Simulation summary

We ran r²SCAN+rVV10 on InRhF6 (space group C2/m) (300 K) and found that its phonon frequency at 50% of cumulative κ_lat (grain size 100 nm) is 78 cm-1 and its phonon frequency at 90% of cumulative κ_lat (grain size 100 nm) is 238 cm-1.
When Sr2YGaS5 (space group Cmc2_1) (600 K) is calculated with r²SCAN, the phonon frequency at 50% of cumulative κ_lat (grain size 100 nm) is 57 cm-1 and the phonon frequency at 90% of cumulative κ_lat (grain size 100 nm) is 139 cm-1.
When B4TeO8 (space group C2/c) (at 300 K) is calculated with r²SCAN, the phonon frequency at 50% of cumulative κ_lat (grain size 100 nm) is 176 cm-1 and the phonon frequency at 90% of cumulative κ_lat (grain size 100 nm) is 433 cm-1.
When Ni3(AsO4)2 (nickel arsenate) (space group P-1) (300 K) is calculated with r²SCAN+U, the phonon frequency at 50% of cumulative κ_lat (grain size 100 nm) is 101 cm-1 and the phonon frequency at 90% of cumulative κ_lat (grain size 100 nm) is 236 cm-1.
When Ni2FeSbO6 (space group R3) (300 K) is calculated with r²SCAN+U, the phonon frequency at 50% of cumulative κ_lat (grain size 100 nm) is 105 cm-1 and the phonon frequency at 90% of cumulative κ_lat (grain size 100 nm) is 226 cm-1.
We ran r²SCAN+rVV10 on ZnSnSbAs (space group Cc) (300 K) and found that its phonon frequency at 50% of cumulative κ_lat (grain size 100 nm) is 53 cm-1 and its phonon frequency at 90% of cumulative κ_lat (grain size 100 nm) is 111 cm-1.
When Ba2YInO5 (space group Cmc2_1) (300 K) is calculated with r²SCAN, the phonon frequency at 50% of cumulative κ_lat (grain size 100 nm) is 75 cm-1 and the phonon frequency at 90% of cumulative κ_lat (grain size 100 nm) is 205 cm-1.
When Ca6Co(CN2)2N3 (space group P2_12_12) (600 K) is calculated with r²SCAN, the phonon frequency at 50% of cumulative κ_lat (grain size 100 nm) is 81 cm-1 and the phonon frequency at 90% of cumulative κ_lat (grain size 100 nm) is 225 cm-1.
When GeOSe (space group P2_1/c) (300 K) is calculated with r²SCAN+rVV10, the phonon frequency at 50% of cumulative κ_lat (grain size 100 nm) is 76 cm-1 and the phonon frequency at 90% of cumulative κ_lat (grain size 100 nm) is 227 cm-1.
We ran r²SCAN on Na3RuO4 (space group C2/m) (300 K) and found that its phonon frequency at 50% of cumulative κ_lat (grain size 100 nm) is 71 cm-1 and its phonon frequency at 90% of cumulative κ_lat (grain size 100 nm) is 250 cm-1.
We ran r²SCAN+rVV10 on ZnInGaTe2Se2 (space group P1) (300 K) and found that its phonon frequency at 50% of cumulative κ_lat (grain size 100 nm) is 39 cm-1 and its phonon frequency at 90% of cumulative κ_lat (grain size 100 nm) is 71 cm-1.
We ran r²SCAN on pyrite-type palladium pernitride (space group Pa-3) (600 K) and found that its phonon frequency at 50% of cumulative κ_lat (grain size 100 nm) is 96 cm-1 and its phonon frequency at 90% of cumulative κ_lat (grain size 100 nm) is 144 cm-1.